DFT-r2SCAN predicts that AlAu4Sn [C2/m, #12] has a mean Bader basin volume (Au) of 21.4 Å³, a mean Bader basin volume (Al) of 7.4 Å³ and a mean Bader basin volume (Sn) of 17.7 Å³. DFT-r2SCAN predicts that La6Mg23As [Fm-3m] has a mean Bader basin volume (La) of 29.2 Å³, a mean Bader basin volume (Mg) of 25.1 Å³ and a mean Bader basin volume (As) of 34.1 Å³. r2SCAN+rVV10 predicts that Cs2NaScBi2 [Ibam] has a mean Bader basin volume (Cs) of 44.0 Å³, a mean Bader basin volume (Na) of 11.2 Å³, a mean Bader basin volume (Sc) of 14.8 Å³ and a mean Bader basin volume (Bi) of 63.7 Å³. r2SCAN+rVV10 gives C24H18CuN2O8 [P-1, #2] a mean Bader basin volume (N) of 11.9 Å³, a mean Bader basin volume (H) of 5.3 Å³, a mean Bader basin volume (Cu) of 9.8 Å³, a mean Bader basin volume (C) of 9.9 Å³ and a mean Bader basin volume (O) of 16.0 Å³. DFT-r2SCAN predicts that Na3H5Se4O16 [P-1] has a mean Bader basin volume (Na) of 8.5 Å³, a mean Bader basin volume (H) of 1.4 Å³, a mean Bader basin volume (Se) of 8.3 Å³ and a mean Bader basin volume (O) of 17.6 Å³. r2SCAN+rVV10 gives AuMgSe2Tl [P2/c, #13] a mean Bader basin volume (Tl) of 30.9 Å³, a mean Bader basin volume (Mg) of 6.4 Å³, a mean Bader basin volume (Au) of 28.1 Å³ and a mean Bader basin volume (Se) of 33.5 Å³. DFT-r2SCAN gives Ag2Mg8Sn [C2/m, #12] a mean Bader basin volume (Mg) of 10.6 Å³, a mean Bader basin volume (Ag) of 51.3 Å³ and a mean Bader basin volume (Sn) of 54.1 Å³. DFT-r2SCAN gives Ga4IrRh3Y2 [P-4m2, #115] a mean Bader basin volume (Y) of 15.6 Å³, a mean Bader basin volume (Rh) of 22.0 Å³, a mean Bader basin volume (Ir) of 22.5 Å³ and a mean Bader basin volume (Ga) of 14.6 Å³. DFT-r2SCAN gives As7Ni12Pr2 [P-6, #174] a mean Bader basin volume (Pr) of 18.4 Å³, a mean Bader basin volume (Ni) of 11.7 Å³ and a mean Bader basin volume (As) of 16.7 Å³. r2SCAN+U gives CuIrO6Zn2 [P21/c, #14] a mean Bader basin volume (Cu) of 9.9 Å³, a mean Bader basin volume (Zn) of 9.1 Å³, a mean Bader basin volume (Ir) of 10.6 Å³ and a mean Bader basin volume (O) of 11.0 Å³. r2SCAN+rVV10 gives C6H8CuIN2 [P21/c, #14] a mean Bader basin volume (N) of 12.7 Å³, a mean Bader basin volume (H) of 5.7 Å³, a mean Bader basin volume (Cu) of 14.0 Å³, a mean Bader basin volume (C) of 10.1 Å³ and a mean Bader basin volume (I) of 46.4 Å³. DFT-r2SCAN predicts that Ag2ScZn [I-4m2, #119] has a mean Bader basin volume (Sc) of 11.4 Å³, a mean Bader basin volume (Ag) of 20.5 Å³ and a mean Bader basin volume (Zn) of 17.4 Å³. DFT-r2SCAN gives BaRh6Sb4 [P-6m2, #187] a mean Bader basin volume (Ba) of 22.8 Å³, a mean Bader basin volume (Rh) of 18.2 Å³ and a mean Bader basin volume (Sb) of 18.9 Å³. DFT-r2SCAN gives O6PuRbSb [Imma, #74] a mean Bader basin volume (Rb) of 30.4 Å³, a mean Bader basin volume (Pu) of 13.8 Å³, a mean Bader basin volume (Sb) of 8.9 Å³ and a mean Bader basin volume (O) of 16.0 Å³. r2SCAN+rVV10 predicts that C11H13BrO2Se [Cc] has a mean Bader basin volume (C) of 9.3 Å³, a mean Bader basin volume (H) of 6.4 Å³, a mean Bader basin volume (O) of 13.8 Å³, a mean Bader basin volume (Se) of 32.5 Å³ and a mean Bader basin volume (Br) of 37.4 Å³. DFT-r2SCAN gives Ba4Pd2Sr [Ima2, #46] a mean Bader basin volume (Ba) of 42.9 Å³, a mean Bader basin volume (Sr) of 53.2 Å³ and a mean Bader basin volume (Pd) of 46.6 Å³.